formula, symmetry, system, functional, result
"Si(100)-(2×1), with one NH2 and one H on each dimer, and every NH2 on the same side of the row", -, "band of the wag of NH2 bonded to Si (mixed with the Si-N stretch of NH2 bonded to Si; 4 modes per cell), 1.2 nm² cell", GGA-PBEsol, harmonic band position averaged over modes with intensities as weights 521 cm^-1
monoclinic HfO2, P21/c, "interstitial H next to interstitial N, charge 0, C1 symmetry, local vibrational mode: the highest of 4, mainly a stretch of N-H", HSE06 at r2SCAN's lattice, ν_harm 3452 cm^-1